When Ni at the (11-24)[1-100] symmetric tilt grain boundary in hcp Ru (one solute atom per 0.65 nm²) is calculated with DFT (PBEsol) (remark: the same calculation in r2SCAN missed its lab check), the energy change on moving the solute from a substitutional site in bulk Ru to the most stable segregation site is -0.41 eV.